First-principles data

optB88-vdW gives a neutral N interstitial in ε-HfH2 (space group I4/mmm) (24-atom cell, H-rich) (remark: doubtful: it includes the strain energy of another functional's geometry) an energy of formation of -0.54 eV. vdW-DF2 predicts that a neutral O interstitial in VIr3 (space group Pm-3m) (supercell of 32 atoms, under vanadium-rich conditions) (remark: doubtful: it includes the strain energy of another functional's geometry) has an energy of formation of 2.59 eV.